First-principles data

PBEsol gives the titanium selenide Ti₃Se in I4̄ an elastic shear modulus of 64 GPa and an elastic modulus of 167 GPa.

r²SCAN+rVV10 predicts that AlOF in R3m has an elastic shear modulus of 29 GPa and an elastic modulus of 77 GPa.